DFT results

Cr₂FeS₂Se₂ in C2/m, +0.8% biaxial strain parallel to (001) by MACE-MPA-0 (machine-learned potential) → energy relative to the unstrained cell 0.654 meV/atom, mean in-plane stress, positive in tension 0.745 GPa
Ca2NI in R-3m, -2% uniaxial strain along [11-20] by GGA-PBEsol → energy relative to the unstrained cell 3.052 meV/atom, uniaxial stress, positive in tension -2.238 GPa